Calculated properties

Within DFT-r2SCAN, T2-Al2MgC2 (at 2 gigapascals) is found to have a harmonic mean of the directional hole effective masses of 0.603 m0. Within PET-OMat-S (machine-learned potential), shandite-type Sn2Ni3S2 (biaxially strained by +0.75% in the (0001) plane) is found to have an energy difference ΔE with respect to the unstrained lattice of 0.632 meV per atom and a mean in-plane normal stress in the tension-positive convention of 0.791 GPa.